DFT results

Crystal	Space group	System	Theory	Remark	Surface energy [J/m2]
ScNbGe	P4/nmm	(001) surface, 22.1 Å film	DFT (LDA)	doubtful: it includes the strain energy of another functional's geometry	1.22
TiIrGe	Pnma	(010) surface, 7.9 Å film	DFT-PBEsol	-	2.14
tricopper silicide(0001) slab	P6₃/mmc	8.1 Å thin film	PBEsol+D3(BJ)-ATM	-	1.98
Mg₈Ag₂In intermetallic	Imm2	(010)-oriented surface, 7.1 Å thin film	WC	doubtful: it includes the strain energy of another functional's geometry	0.80
titanium palladium nitride (Ti₂PdN)	P6₃/mmc	(112̄0)-oriented surface, 4.4 Å thin film	r2SCAN+D3(BJ)-ATM	doubtful: it includes the strain energy of another functional's geometry	2.43
tin mercury sulfide (SnHg₃S₄)	I4̄2m	(100)-oriented surface, 12.0 Å thin film	DFT-PBEsol	-	0.27
calcium vanadium germanide (CaVGe₃)	P6₃/mmc	(112̄0)-oriented surface, 12.3 Å thin film	DFT-r2SCAN	doubtful: the cells may be in different spin or electronic states, so their differences needn't come from the stated change	1.32
hafnium boride (Hf₂B₃)	Cmcm	(100)-oriented surface, 6.9 Å thin film	DFT-PBEsol	-	3.71
Pt₃Sn intermetallic	P6₃/mmc	(0001)-oriented surface, 9.2 Å thin film	PET-OMat-S (machine-learned potential)	-	1.00
SrY4In5	P4/mmm	(101) surface, 11.1 Å film	mBEEF	doubtful: it includes the strain energy of another functional's geometry	1.04
Au₄Ag₃In₂ intermetallic	C2/m	(100)-oriented surface, 8.8 Å thin film	HSEsol	doubtful: it includes the strain energy of another functional's geometry	1.04
La₂RuIr₃ intermetallic	P6₃/mmc	(101̄0)-oriented surface, 14.1 Å thin film	BLYP	doubtful: it includes the strain energy of another functional's geometry	1.25
InNiO3	Pnma	(001) surface, 10.2 Å film	DFT-PBEsol	doubtful	1.33
SrIrBN(100) slab	P4/nmm	13.1 Å thin film	DFT-r2SCAN	-	1.62
Ca2Pd2Cu	Fdd2	(100) surface, 4.8 Å film	DFT-r2SCAN	-	1.11
CrAl₂ intermetallic	I4₁/amd	(001)-oriented surface, 11.5 Å thin film	DFT-HSE06	doubtful: it includes the strain energy of another functional's geometry	1.20
magnesium lanthanum copper phosphide (MgLaCuP₂)	P3m1	(112̄0)-oriented surface, 4.1 Å thin film	DFT-PBEsol	-	0.94
BaSrAl2	Cmcm	(110) surface, 4.4 Å film	DFT (LDA)	-	0.80
Ga3Al2As5	I-4m2	(100) surface, 6.0 Å film	DFT (LDA)	doubtful: it includes the strain energy of another functional's geometry	0.90
potassium rhodium selenide (KRhSe₂)	R3̄m	(112̄0)-oriented surface, 3.9 Å thin film	DFT-HSE06	doubtful: it includes the strain energy of another functional's geometry	0.59
indium zirconium chloride (In₂ZrCl₆)	C2/m	(001)-oriented surface, 17.2 Å thin film	DFT-PBEsol	-	0.02
scandium zirconium nitride (ScZr₂N₃)	P3̄m1	(101̄0)-oriented surface, 11.1 Å thin film	DFT-HSE06	doubtful: it includes the strain energy of another functional's geometry	3.11
B2 ScZn(110) slab	Pm3̄m	7.0 Å thin film	r2SCAN+D3(BJ)-ATM	-	1.62
Mg₆SSe₅(010) slab	C2/m	5.7 Å thin film	SCAN	doubtful: it includes the strain energy of another functional's geometry	0.93